Computed values

We ran PBEsol on randomly located nitrogen interstitial defects (N_i) in cubic iridium (Fm-3m) (defect-to-lattice-site ratio 2.9:100) and found that its density of states at the Fermi level is 0.90 states/(eV atom).
We ran scalar-relativistic MP2 on a free pair of neutral strontium and silver atoms (lowest-lying state found, measured from the free-atom dissociation limit) (remark: not checked against measurements) and found that its interaction potential at an internuclear distance of 1 Å is 201.8 eV, its interaction potential at an internuclear distance of 1.1 Å is 127.7 eV, its interaction potential at an internuclear distance of 1.2 Å is 82.50 eV, its interaction potential at an internuclear distance of 1.3 Å is 54.03 eV, its interaction potential at an internuclear distance of 1.4 Å is 35.68 eV and its interaction potential at an internuclear distance of 1.5 Å is 23.55 eV.
We ran detailed balance with unit sticking on rev-vdW-DF2 on Rh(CH2CHCHCH2)Cp adsorbed on Rh(111) (remark: this method missed its lab check on binding energies; some starts fell apart, so it may be short-lived) and found that its desorption rate constant at 200 °C, log10(k/s⁻¹) is -12.5, its desorption rate constant at 300 °C, log10(k/s⁻¹) is -7.3 and its desorption rate constant at 400 °C, log10(k/s⁻¹) is -3.7.
We ran a collision-limit estimate on PBE0-D3(BJ) on the gas-phase reaction SiEt(NMe2)3 → Si(NMe2)3 + Et (remark: not checked against measurements) and found that its log10 k∞ (s⁻¹), upper bound, 200 °C is -17.7, its log10 k∞ (s⁻¹), upper bound, 300 °C is -11.0 and its log10 k∞ (s⁻¹), upper bound, 400 °C is -6.4.
When gaseous WOS (name: oxosulfidotungsten) is calculated with PBE0-D3(BJ)//ωB97X-D3(BJ) (remark: a ground state's spin is unsure), the singlet–triplet splitting ΔEST (triplet minus singlet, no ZPE) is -0.05 eV.
We ran rev-vdW-DF2 with HSE06 band edges on an interstitial potassium atom (K_i) in ferroelectric orthorhombic zirconia (μi = μi(pure element) for every species) (remark: a lower state may be missing; not checked against measurements) and found that its E_form (EF at midgap) is 5.03 eV and its lowest-formation-energy charge state at midgap is 1 e.
We ran PBEsol on polar o-ZrO2 with 6.25% of the cations replaced by Er and 1.56% of the O sites left vacant as compensation (0 GPa, one Zr30Er2O63 quasirandom supercell, spatially uniform +P to −P switching, tetragonal pathway) (remark: the same calculation in r2SCAN+rVV10 missed its lab check; real films switch at far lower fields) and found that its ideal coercive field from the steepest point of the switching energy profile, forward is 7.6 MV/cm and its intrinsic Ec from the steepest slope of the path (backward) is 6.1 MV/cm.
We ran r²SCAN on a Zn atom (bonded to 4 O; 3.35 Å from the defect) at interstitial H (charge -1; as a hydroxyl; nearest metals Ga at 2.4 Å, Zn at 2.5 Å, Zn at 2.6 Å, In at 2.7 Å and In at 2.8 Å) in amorphous InGaZnO4 (cooled at 3 K/ps) (remark: not checked against measurements; a learned potential made the glass; metals trap two of the electrons, and in HSE06 such forms are almost never as stable as charge +1; includes a lasting rearrangement of the glass; without the cell's charged background, about 0.2 eV higher per unit of positive charge; with the core hole its sign may differ) and found that its initial-state zinc 1s core-electron binding energy minus its mean value in the film without defects is 0.31 eV and its initial-state Zn 1s core-level binding energy shift relative to the same atom in the defect-free structure is 0.05 eV.